Calculated properties

* underdense amorphous InGaZnO4 of density 5.24 g/cm³, In atom (neighbours O at 2.05, 2.09, 2.13 and 2.29 Å; nearest metal Zn at 3.07 Å; 3.71 Å from the defect) with the most spin in its sphere at an O vacancy holding one H (charge 0; as H on metal; the missing O was bonded to 1 In, 1 Ga and 1 Zn; nearest metals Zn at 1.9 Å, In at 2.3 Å, Ga at 3.2 Å, In at 3.7 Å and In at 3.8 Å): LAK on r2SCAN geometries (remark: not checked against measurements; a learned potential made the glass; it may ionize in a larger cell; the isotropic part lacks core polarization; this form is never the stable one in HSE06) isotropic ¹¹⁵In HFCC 2990 MHz, ¹¹⁵In hyperfine coupling tensor principal component (smallest in magnitude) 2957 MHz, middle eigenvalue of the In-115 hyperfine matrix (ordered by magnitude) 2962 MHz, principal value of A(¹¹⁵In) with the largest magnitude 3052 MHz